Computed values

Formula, Symmetry, System, Theory, Remark, Energy of formation [eV]
cubic Rb2TiF6, Fm-3m, "neutral O interstitial, 36-atom cell, from the pure elements", HSE06 hybrid DFT, doubtful: it includes the strain energy of another functional's geometry, 2.76
Sr2PtZn3Ga4, P-4m2, "neutral Sr vacancy, 30-atom cell, from the pure elements", HSE06 hybrid DFT, doubtful: it includes the strain energy of another functional's geometry, 3.17
BaCuO6Si2, I4/mmm, "neutral hydrogen interstitial (H_i), relative to the pure elements, supercell of 40 atoms", r2SCAN meta-GGA, -, 1.72
Ba8Pt5, Amm2, "neutral barium-site vacancy (VBa) (4-fold site), Pt-rich limit, 26-atom supercell", r2SCAN meta-GGA, -, 0.21
RhPd3Ge4, Pm, "neutral Rh-on-Ge antisite (site 1 of 4), 32-atom cell, from the pure elements", HSE06 hybrid DFT, doubtful: it includes the strain energy of another functional's geometry, 2.41
NbRu3Al2, P4/mmm, "neutral Nb vacancy, 24-atom cell, from the pure elements", PET-OMat-S (machine-learned potential), -, 3.84
Ga3LaRh, I4mm, "neutral rhodium-on-gallium antisite defect (RhGa) (5-fold site), relative to the pure elements, supercell of 25 atoms", r2SCAN meta-GGA, -, -0.06
Al7CoNi3Rh3, P1, "neutral nickel-site vacancy (VNi) (next to 8 Al, 2 Co and 4 Rh), relative to the pure elements, supercell of 28 atoms", OFR2, doubtful: it includes the strain energy of another functional's geometry, 0.91
Cu6PdPt, P4/mmm, "neutral palladium-on-platinum antisite defect (PdPt), relative to the pure elements, supercell of 32 atoms", MS-B86bl, doubtful: it includes the strain energy of another functional's geometry, 0.15
Ga6Al2As7Sb, Pmm2, "neutral Ga vacancy (site 3 of 3), 32-atom cell, from the pure elements", DFT-LDA, doubtful: it includes the strain energy of another functional's geometry, 3.12
YCu3Al2, P6/mmm, "neutral Y-on-Al antisite, 54-atom cell, from the pure elements", rev-vdW-DF2, doubtful: it includes the strain energy of another functional's geometry, 1.80
La2AgSi3, P-6m2, "neutral O interstitial, 24-atom cell, from the pure elements", MACE-MPA-0 (machine-learned potential), -, -3.97
AgAl3Zr12, P4/mmm, "neutral zirconium-site vacancy (VZr) (site 2 of 5), relative to the pure elements, supercell of 32 atoms", PET-OMat-S (machine-learned potential), -, 2.06
AlLaPt2Si, P4/nmm, "neutral aluminum-on-platinum antisite defect (AlPt) (5-fold site), relative to the pure elements, supercell of 40 atoms", HSE06 hybrid DFT, doubtful: it includes the strain energy of another functional's geometry, 1.75
Cd2HgSe3, Cm, "neutral copper interstitial (Cu_i), relative to the pure elements, supercell of 30 atoms", TM, doubtful: it includes the strain energy of another functional's geometry, 1.44
KAgZrF6, P312, "neutral He interstitial, 27-atom cell, from the pure elements", DFT (PBEsol), -, 0.08